DFT results

1. IrPtSi$_{2}$ (Pmn2$_{1}$, No. 31): WC (remark: doubtful: it includes the strain energy of another functional's geometry) ΔE$_{f}$ -0.77 eV per atom
2. vacancy-ordered double perovskite rubidium hexachlorotitanate(IV), (111) facet, 17.7 Å film: PBE surface energy γ 0.06 J m-2
3. AgBaO$_{2}$ (Cmcm, No. 63), (001) facet, 8.7 Å film: rev-vdW-DF2 VBM depth below vacuum 4.39 eV
4. Co$_{3}$CrO$_{8}$ (R$\bar{3}$m, No. 166), 2D slab, 2 layers: LDA density of states within about 0.2 eV of the Fermi energy 0.847 states/eV per atom, max. atomic spin moment m$_{s}$ 1.186 μB
5. Sb$_{2}$Se$_{3}$ (antimony(III) selenide) (Pnma, No. 62), 2D slab, 2 layers: PBE+D3(BJ) directional harmonic mean hole mass ⟨1/m$_{h}$*⟩⁻¹ 0.800 m₀
6. Cu$_{4}$MgSn (F$\bar{4}$3m, No. 216), neutral antisite Mg on the Sn sublattice (Mg$_\text{Sn}$), 24-atom cell: revTPSS density of states within about 0.4 eV of the Fermi energy 0.332 states/eV per atom
7. B$_{4}$CoCr$_{2}$FeMo$_{2}$ (P2/m, No. 10): PBE magnetic moment 0.22 Bohr magnetons per atom
8. GeMoSi$_{3}$W (P4mm, No. 99), neutral Si monovacancy (V$_\text{Si}$) (next to 1 Ge, 1 Mo, 4 Si and 4 W), 24-atom cell, from the pure elements: r²SCAN (remark: doubtful: it includes the strain energy of another functional's geometry) formation energy E$_{f}$ 2.66 eV
9. CdHgSSe (R3m, No. 160): HSE03 calculated largest energy gap near the Fermi level 0.625 eV, calculated gap between the highest occupied and lowest unoccupied levels 0.625 eV
10. C$_{2}$GaV (R3m, No. 160), neutral antisite Ga on the vanadium sublattice (Ga$_\text{V}$), 28-atom cell: PBEsol mean radial displacement of the defect's first coordination shell (positive outward) 0.100 Å, greatest distance moved by any host atom 0.141 Å
11. YCl (yttrium monochloride) (R$\bar{3}$m, No. 166), 2D slab, 1 layer: r²SCAN+D3(BJ) vacuum work function 4.66 eV
12. TaSbO5 (Amm2): PBE calculated largest energy gap near the Fermi level 1.046 eV, calculated gap between the highest occupied and lowest unoccupied levels 1.046 eV